La4As3Se in P2/c, #13, neutral vacancy on the As sublattice (VAs) (site 2 of 3), 32-atom cell, from the pure elements
functional: HSE06
remark: doubtful: it includes the strain energy of another functional's geometry
ΔEf: 4.19 eV

Ti2CuAl4 in R3m, #160, (11-20) surface plane, 5.6 Å film
functional: HSE06
calculated VBM–CBM gap: 0.00 eV

InGa5TeSeS4 in Cm, #8
functional: rev-vdW-DF2
hole eff. mass (directional harmonic avg.): 0.302 m_0
mixing energy relative to InGa5TeSe5 and InGa5TeS5 in the Cm structure: -2.833 meV per atom

LaPt4Zn in F-43m, neutral N interstitial, 24-atom cell, from the pure elements
functional: r²SCAN+SOC
remark: doubtful: it includes the strain energy of another functional's geometry
ΔEf: 1.63 eV

Cd2SeTe in Pmm2, #25, neutral vacancy on the Cd sublattice (VCd) (site 1 of 6), 24-atom cell
functional: r2SCAN
average outward displacement of the defect's nearest neighbors: -0.096 angstrom
max. displacement of host atoms: 0.202 angstrom

Pd5Cu4 in I4/mmm, #139, (110) surface plane, 11.4 Å film
functional: PET-OMat-S (machine-learned potential)
specific surface energy: 1.50 J/m²

YMoO3 in Pnma
functional: r2SCAN
remark: not the ground state
unit-cell edge length a: 5.807 angstrom
lattice parameter b: 7.836 angstrom
unit-cell edge length c: 5.401 angstrom
crystal density: 6.293 g/cm^3
average nearest-neighbor distance: 2.135 angstrom
shortest interatomic distance: 2.108 angstrom

Pt5In in P-62m, #189, Co-for-Pt substitution (CoPt) (next to 3 In and 9 Pt), 3.33% Co
functional: PBEsol
density of electronic states g(E) within roughly 0.4 eV on either side of the Fermi level: 0.972 states/eV per atom
spin polarisation of the electronic states near the Fermi level: -11.94 %
total spin magnetic moment of the cell: 2.963 Bohr magnetons
largest local magnetic moment (spin contribution): 1.985 Bohr magnetons

Sc4SbTe3 in I4/mmm, neutral Sc interstitial, 32-atom cell, from the pure elements
functional: r2SCAN
remark: doubtful: it includes the strain energy of another functional's geometry
ΔEf: 4.23 eV

Pt2Cu in I4/mmm, #139
functional: HSE06
calculated VBM–CBM gap: 0.00 eV

ZrGaSe in P4/nmm, #129, (100) surface plane, 9.1 Å film
functional: r²SCAN+rVV10
remark: doubtful: it includes the strain energy of another functional's geometry
specific surface energy: 1.65 J/m²

UAsTe in P4/nmm, Bi substituting for Te, 1 in 8
functional: PBEsol
density of electronic states g(E) within roughly 0.4 eV on either side of the Fermi level: 2.204 states/eV per atom
spin polarisation of the electronic states near the Fermi level: 82.06 %
total spin magnetic moment of the cell: 17.44 Bohr magnetons
largest local magnetic moment (spin contribution): 2.017 Bohr magnetons

ZrIn3 in I4/mmm, #139, (100) surface plane, 6.3 Å film
functional: r2SCAN
calculated VBM–CBM gap: 0.00 eV

Ga3Al4P6As in R3m, #160, Pb-for-Ga substitution (PbGa) (next to 4 P), 1 in 9
functional: r2SCAN
unit-cell edge length a: 3.916 angstrom
unit-cell edge length c: 67.03 angstrom
mean dopant–neighbour distance over the 4 closest atoms: 2.675 angstrom
volume change per atom: 2.078 %

HfSnO4 in I-4m2
functional: r2SCAN
calculated widest gap in the density of states around EF: 3.864 eV
calculated HOMO-LUMO gap: 3.864 eV

Sn2Si4C3Ge3 in Pm, #6, neutral antisite Si on the Sn sublattice (SiSn) (next to 1 C), 24-atom cell, from the pure elements
functional: LDA
remark: doubtful: it includes the strain energy of another functional's geometry
ΔEf: -0.62 eV